Simulation summary

| Crystal | Space group | Case | Functional | Result | lab value |
|---|---|---|---|---|---|
| Co2GaGe | Fm-3m | - | WC | density of states within about 0.2 eV of the Fermi level 0.400 states/eV per atom; mean Fermi velocity 4.647 10⁵ m/s; spin polarisation near the Fermi level 32.77 %; largest spin moment on one atom 0.612 μB | - |
| Bi6Se4S2Te3 | Cm | - | PET-MAD-S 1.6+D3(BJ) (machine-learned potential) | volume 30.1 Å³/atom | - |
| brookite (TiO2) | - | +1.5% equibiaxial strain in (001) | PBEsol | mean electron mass 1.58 m_e | unstrained TiO2 (anatase, I41/amd): electron mass = 1 m_e (approximate) |
| Cr2MnSiSe6 | R3 | +1% equibiaxial strain in (0001) | r²SCAN | net moment 1.10 μB/atom | - |
| NbAg3S2Se2 | Cmm2 | - | vdW-DF-C09 | hole mass (harmonic mean over directions) 0.688 m_e | - |
| Ag2Cu2Zn | R-3m | - | HSE06 | volume 14.9 Å³/atom | - |
| Li2HfF6 | P-31m | at 6 GPa | LDA | theoretical smallest direct gap 7.710 eV | - |
| Co7Ir | Fm-3m | - | r²SCAN | energy of formation -0.02 eV/atom | - |
| Pt2TiS5Se | P3m1 | +1% equibiaxial strain in (0001) | rev-vdW-DF2 | density of states within about 0.2 eV of the Fermi level 0.164 states/eV per atom; energy relative to the unstrained cell 1.967 meV/atom; mean in-plane stress, positive in tension 1.689 GPa | - |
| BiSc4TeSeS | P2/m | - | PBEsol | energy of formation -1.40 eV/atom | - |
| Bi4SrO6Br2 | I4/mmm | - | r2SCAN+D3(BJ) | density of states within about 0.4 eV of the Fermi level 0.138 states/eV per atom | - |
| KO | Cmce | - | mBJ | mean electron mass 1.30 m_e | - |